Q: What does ωB97M-V/SMD//B3LYP-D4 give for the third transition state in the aqueous cleavage of the B-O bond of B(OH)2-OSi(OH)3 (a cluster model of borosilicate glass) by H2O2 (keeping its O-O bond) (3 further explicit waters, etchant at 1 mol/L, associative path; at this point: B-O breaks)?
A: The B-O Wiberg bond order (bond to the leaving group) is 0.34, the intrinsic atomic orbital charge on the central B is 0.92 e and the intrinsic atomic orbital charge on the leaving O is -0.82 e.

Task: estimate the r2SCAN-D4/SMD//B3LYP-D4 result for the Ge-H oxidation step for SiGe in aqueous PAA (peracetic acid) modeled with the Ge(SiH3)2F-H cluster (3 additional explicit water molecules, 1 M etchant, stepwise oxidation) (remark: this method missed its lab check; the change with temperature is unreliable; B3LYP-D4 and ωB97M-V disagree, so the saddle may be misplaced; ωB97M-V's barriers for Ge and SiGe are far above those from measured etch rates).
Answer: log10 of the Eyring rate per bond in s⁻¹ (80 °C, 1 mol/L of etchant) 2.5

Q: What does r2SCAN give for an O atom (bonded to 1 In, 1 Ga and 1 Zn; 2.17 Å from the defect) at interstitial H (charge -1; as a hydroxyl; nearest metals Zn at 2.5 Å, Zn at 2.6 Å, Ga at 2.7 Å, Zn at 2.8 Å and Ga at 3.2 Å) in amorphous InGaZnO4 (cooled at 3 K/ps) (remark: such values missed their lab check; a learned potential made the glass; metals trap two of the electrons, and in HSE06 such forms are almost never as stable as charge +1; includes a lasting rearrangement of the glass)?
A: The quadrupole coupling C_Q of ¹⁷O is 3.75 MHz and the field-gradient asymmetry η is 0.69.

Q: What does r2SCAN with HSE06 band edges + a polaron self-interaction correction give for substitutional Sb on the S site (SbS) in hawleyite (cadmium sulphide) (dopant-favourable growth limit, (Δμ_Sb, Δμ_S) = (-0.21, -1.61) eV with respect to the elements) (remark: not checked against measurements)?
A: The formation energy with Fermi level at valence band top (charge 0) is 1.45 eV and the formation energy with Fermi level in mid gap is 1.45 eV.

Q: What does rev-vdW-DF2 give for Pt(MeCp)Me3 adsorbed on bare cubic TaN(100), distorted (molecular adsorption, coverage 0.65 nm⁻²) (remark: the same calculation in r2SCAN+rVV10 missed its lab check; partly dissociated, with a bond stretched by over 18%; the thin slab distorts; the surface is metastable, as it has a lower form)?
A: The adsorption energy (negative if bound) is -2.58 eV.

Task: estimate the ωB97M-V//ωB97X-D3(BJ) result for gaseous AlFCl (name: chlorofluoroaluminium).
Answer: Al 3s share of the extra electron's orbital in the relaxed anion 58 %, Al 3p share of the extra electron's orbital in the relaxed anion 17 %, Cl 3p share of the extra electron's orbital in the relaxed anion 13 %, F 2p share of the extra electron's orbital in the relaxed anion 5 %, share of the extra electron's orbital in the relaxed anion that lies outside the free atoms' occupied shells 7 % and root-mean-square radius of the extra electron's orbital in the relaxed anion 1.9 Å

Q: What does PBE0-D3(BJ)/SMD//B3LYP-D4 give for Ge-H scission by F⁻(aq) (SiGe model cluster: Ge(SiH3)2(OH)-H) (microsolvated by 3 extra waters, 1 mol/L etchant, associative route) (remark: this method missed its lab check; no saddle was found, so a constrained structure stands in for it)?
A: The Gibbs energy of the first transition state relative to the separated reactants (Ge-F forms, 25 °C) is 65.0 kJ/mol.

Q: What does rev-vdW-DF2 give for the decomposition of SiCl2F2* into SiClF2* and Cl* over Si/Ti-terminated TiSi2(131) in the C54 phase (lattice constants ordered a < b < c) (remark: this method missed its lab check)?
A: The activation barrier from the adsorbed reactant is 0.15 eV and the energy of the transition state relative to the gas-phase reactant is -0.52 eV.

Task: estimate the r2SCAN result for an O atom (bonded to 3 In at 2.06 to 2.19 Å) in amorphous In-Ga-Zn-O (In:Ga:Zn = 10:1:1) (defect-free quenched configuration #1) (remark: such values missed their lab check; a learned potential made the glass).
Answer: quadrupole coupling C_Q of ¹⁷O 1.99 MHz and field-gradient asymmetry η 0.72

Q: What does transition-state theory on optB88-vdW//r2SCAN+rVV10 give for the reaction Ru(dmbd)(CO)3 → Ru(dmbd)(CO)2* + CO* (Ru(dmbd)(CO)3 = tricarbonyl(2,3-dimethylbutadiene)ruthenium) at a full inhibitor layer of acetylacetone (enol) (bound by Hacac → C5H7O2* + ½ H2; 2.5 per nm²), less one molecule per cell, on clean (0001) facet of Ru (10 Pa gas pressure, 1.57 nm² cell) (remark: not checked against measurements; a higher saddle may lie on the way; an upper limit; the rate leaves out the wait in a deeper state, so may be far too fast; with estimated vibrations)?
A: The log10 of the net rate per site in s⁻¹, ignoring competing reactions (150 °C) is 4.2, the log10 of the net rate per site in s⁻¹, ignoring competing reactions (250 °C) is 4.1 and the log10 of the net rate per site in s⁻¹, ignoring competing reactions (350 °C) is 4.1.

Q: What does harmonic transition-state theory on optB88-vdW//rev-vdW-DF2 give for the reaction AlCl* + H* → Al* + HCl* on Al/Rh-terminated RhAl(110) (remark: the same calculation in rev-vdW-DF2 missed its lab check on barriers; no saddle, and the path may rise further)?
A: The log10 of the forward rate constant in s⁻¹ (200 °C, per site at unit coverages) is -10.1, the log10 of the forward rate constant in s⁻¹ (300 °C, per site at unit coverages) is -6.0, the log10 of the forward rate constant in s⁻¹ (400 °C, per site at unit coverages) is -3.1 and the log10 of the backward rate constant in s⁻¹ (300 °C, per site at unit coverages) is 12.8.

Q: What does PBEsol ΔSCF on HSE06 geometries give for an added N atom (bonded to 1 Ga at 1.89 Å, 1 Zn at 1.95 Å and 2 In at 2.14 to 2.24 Å; 2.5 Å into the amorphous InGaZnO4 from the interface) at an O vacancy with added N (charge -1; 2.5 Å into the amorphous InGaZnO4 from the interface) in a stack of a-Al2O3-coated a-InGaZnO4 (remark: atoms' shifts narrowly missed their lab check; one small model of the interface; includes a wider rearrangement of the stack)?
A: The core-level N 1s binding energy (from the valence band maximum of amorphous InGaZnO4, calibrated to one measured line) is 395.35 eV.

Q: What does a collision-limit estimate on PBE0-D3(BJ) give for the gas-phase reaction Hf(MeCp)(OtBu)3 → Hf(MeCp)(OtBu)2 + OtBu (remark: not checked against measurements)?
A: The log10 of an upper bound on the high-pressure rate constant in s⁻¹ (200 °C) is -30.2, the log10 of an upper bound on the high-pressure rate constant in s⁻¹ (300 °C) is -21.3 and the log10 of an upper bound on the high-pressure rate constant in s⁻¹ (400 °C) is -15.0.

Q: What does PBEsol give for perovskite-type PbSnO3 (relaxed to zero stress, R3c symmetry, referred to the pseudocubic cell with a ≤ b ≤ c)?
A: The lattice constant a is 4.083 Å, the lattice constant b is 4.083 Å, the lattice constant c is 4.083 Å and the volume per formula unit is 68.08 Å³.

Q: What does r2SCAN give for fcc Cu asymmetric Σ75 grain boundary (3 -4 0)/(2 -11 10) (52.2°) with interstitial N (site ranked 3 of 90 by stability with a machine-learned interatomic potential (1 = most stable), 1.04 solute atoms/nm²) (remark: may depend on the cell's size)?
A: The shortest N-Cu distance is 1.99 Å, the Bader charge of the N solute is -1.19 e and the Voronoi volume of the N solute is 8.4 Å³.

Task: estimate the B3LYP-D4/C-PCM result for the second transition state in the aqueous cleavage of the Si-N bond of Si(NH2)3-NH2 (a cluster model of silicon nitride) by water (helped by H2PO4⁻) (3 further explicit waters, etchant at 1 mol/L, associative path; at this point: 2 H transfers).
Answer: Si-N distance (bond to the leaving group) 2.022 Å and magnitude of the imaginary frequency 1069 cm-1

Q: What does B2GP-PLYP-D3(BJ)//ωB97X-D3(BJ) give for the gas-phase dissociative ionization e⁻ + SiEt(NMe2) → Si(NMe2) + C2H5⁺ + 2 e⁻ (remark: not checked against measurements)?
A: The thermochemical threshold energy at 0 K is 10.88 eV.

Q: What does r2SCAN give for a C–C defect pair (CO–CO) in monoclinic hafnia (P2_1/c) (charge +1, at a 3-fold site of O, C1 symmetry, local vibrational mode: the only one, mainly a stretch of C-C) (remark: its lab check passed, but had no case like this)?
A: The isotope shift of the harmonic wavenumber (¹³C in place of ¹²C at both of the defect's C) is -64.3 cm-1.

Task: estimate the PBEsol on HSE06 geometries result for Al on Si's site next to interstitial C in diamond cubic Si (Fd-3m) (charge 0, spin 1/2, about C2v symmetry).
Answer: net spin on all the Al atoms 0.01 electrons, net spin on all the C atoms 0.39 electrons and net spin on all the Si atoms 0.60 electrons

Task: estimate the ωB97X-D3(BJ) result for gaseous ZrS2 (name: zirconium disulfide).
Answer: harmonic wavenumber (mode 1 of 3 in ascending order) 153 cm-1, harmonic wavenumber (mode 2 of 3 in ascending order) 557 cm-1 and harmonic wavenumber (mode 3 of 3 in ascending order) 561 cm-1

Q: What does scalar-relativistic r2SCAN give for a pair of neutral Sc and Hg atoms in vacuum (lowest unrestricted SCF solution located)?
A: The expectation value of S² (2.2 Å apart) is 3.76, the expectation value of S² (2.4 Å apart) is 3.76, the expectation value of S² (2.6 Å apart) is 3.76 and the expectation value of S² (2.8 Å apart) is 1.33.

Q: What does PBEsol give for scandium-doped Hf0.5Zr0.5O2 in the polar Pca2_1 phase, Sc on 6.25% of cation sites with compensating V_O on 1.56% of O sites (biaxially strained (-3%) (001) film, one Hf15Zr15Sc2O63 special quasi-random supercell, monodomain state, direction 1 the long axis and direction 3 the polar axis, with P measured from fluorite) (remark: not checked against measurements)?
A: The elastic constant C44 is 82 GPa, the elastic constant C55 is 95 GPa and the elastic constant C66 is 138 GPa.

Q: What does vdW-DF2 give for HBr adsorbed on bare Ti(0001) (coverage 0.84 per nm², reacted: split into Br (on Ti) and H (on Ti), 1 Br-H bond opened) (remark: the same calculation in r2SCAN+rVV10 missed its lab check; other products may be lower)?
A: The reactive adsorption energy from the gas (negative if exothermic) is -3.82 eV.

Q: What does HSE06 give for In on Mg's site in MgO (Fm-3m) (remark: a lower state may be missing; the host's gap may be too narrow; this method missed its lab check)?
A: The transition level above valence band (+1/-1) is 5.85 eV and the transition level below conduction band (+1/-1) is 0.69 eV.

Q: What does HSE06 give for Al/Ta co-substituted Pca2₁ Hf0.5Zr0.5O2 (Al on 6.25% of cation sites, Ta on 6.25% of cation sites) (zero stress, single Hf14Zr14Al2Ta2O64 SQS, single domain, axis 1 ∥ long axis, axis 3 ∥ P (fluorite reference)) (remark: not checked against measurements)?
A: The piezoelectric constant e33 is -1.73 C/m², the piezoelectric constant e31 is -3.01 C/m², the piezoelectric constant e32 is -1.83 C/m², the piezoelectric constant e15 is -0.57 C/m² and the piezoelectric constant e24 is 0.65 C/m².

Q: What does optB88-vdW//rev-vdW-DF2 give for the reaction Co(tmeda)Cl* → Co(tmeda)* + Cl* on Si-terminated CoSi2(111) (tmeda: tetramethylethylenediamine) (remark: the same calculation in rev-vdW-DF2 missed its lab check; no saddle was found on the path)?
A: The energy of the proposed path's top above the adsorbed reactant is 0.13 eV.

Task: estimate the transition-state theory on optB88-vdW//r2SCAN+rVV10 result for the reaction BuSH → SH* + C4H9* (BuSH = butanethiol) on bare Ta(110) (1.23 nm² cell, gas at 10 Pa) (remark: r2SCAN+rVV10 missed its lab check on sticking probabilities; a lower path may exist; with estimated vibrations).
Answer: log10 of the net rate per site in s⁻¹, ignoring competing reactions (150 °C) 4.2, log10 of the net rate per site in s⁻¹, ignoring competing reactions (250 °C) 4.4, log10 of the net rate per site in s⁻¹, ignoring competing reactions (350 °C) 4.3 and log10 of the net rate per site in s⁻¹, ignoring competing reactions (450 °C) 4.3

Task: estimate the LAK with a full core hole on r2SCAN geometries result for an O atom (neighbours Zn at 1.97 Å (which has 4 O), Zn at 1.99 Å (5 O), Zn at 2.00 Å (4 O), Ga at 2.04 Å (5 O)) in amorphous In-Ga-Zn-O (In:Ga:Zn = 3:1:2) (quenched, defect-free, sample ID 2, 1 eV broadening applied, energy calibrant: measured ZnO peak) (remark: not checked against measurements; a learned potential made the glass).
Answer: peak cross-section of the O K-edge absorption (1st of 4 peaks) 1.00 Mb, peak cross-section of the O K-edge absorption (2nd of 4 peaks) 0.94 Mb, peak cross-section of the O K-edge absorption (3rd of 4 peaks) 0.84 Mb and peak cross-section of the O K-edge absorption (4th of 4 peaks) 0.40 Mb

Q: What does PBEsol give for an ordered substitutional alloy with In occupying 1/4 of the Ga sites in GaN (gallium nitride) (P6_3mc) (hexagonal wurtzite, P3m1-symmetric Ga3InN4 cell with no net charge, containing pure In (0001) atomic layers, stretched along [0001], free of lateral and shear stress)?
A: The true tensile stress (at 14.3% tensile strain) is 31.1 GPa, the true tensile stress (at 15% tensile strain) is 31.0 GPa, the true tensile stress (at 16.2% tensile strain) is 30.3 GPa and the true tensile stress (at 17.5% tensile strain) is 26.6 GPa.

Task: estimate the r2SCAN result for Ge-doped wurtzite GaN with Ge on 6.25% of cation sites and charge-compensating vacancies on 2.08% of cation sites (zero stress, one Ga44Ge3N48 special quasirandom structure (SQS), single-domain) (remark: not checked against measurements).
Answer: piezoelectric constant e33 0.74 C/m², piezoelectric constant e31 -0.39 C/m², piezoelectric constant e15 -0.28 C/m² and piezoelectric constant e31,f of a clamped film -0.57 C/m²

Task: estimate the dielectric-dependent range-separated hybrid r2SCAN result for substrate-free 1L-GaS with one adsorbed O atom.
Answer: most stable charge with Fermi level in mid gap 0.00 e, highest stable charge 0.00 e and lowest stable charge -1 e

Task: estimate the RPBE//rev-vdW-DF2 result for the reaction Rh(CH2CHCH2)3* → Rh(CH2CHCH2)2(CH2CHCH)* + H* on Rh(111) precovered with 5.1 H per nm² (1.57 nm² cell) (remark: the reactant is unbound in this method, so this means little).
Answer: activation barrier from the adsorbed reactant 0.88 eV